According to DFT-r2SCAN, TlIn2F7 (C2/m) has an electronic permittivity by r2SCAN of 2.68.

According to DFT-r2SCAN, scandium aluminate (ScAlO3) (R-3) has an electronic permittivity by r2SCAN of 3.84.

According to DFT-r2SCAN, K3TlNbO3F3 (P4mm) has an electronic permittivity by r2SCAN of 3.29.

According to DFT-r2SCAN, bismuth orthoborate (BiBO3) (P21/c) has an electronic permittivity by r2SCAN of 4.20.